2H delafossite copper(I) aluminate, -0.8% isotropic strain within the (10-10) plane | DFT (PBEsol) | strain energy per atom 2.336 meV/atom | avg. in-plane stress (+ = tension) -4.070 GPa